Formula & Functional & R(Si-Br_LG) in the reactant, LG = leaving group [angstrom] & Total WMBO to the leaving ligand & Relaxed stretching force constant of the bond being broken [N/m] & q_Bader(leaving ligand) in the reactant [e] & D_e (frozen fragment geometries) [kJ/mol] \\
\hline
the gas-phase reaction SiCl3Br → SiCl3 + Br & PBE0-D3(BJ) & 2.184 & 0.94 & 249 & -0.67 & 389 \\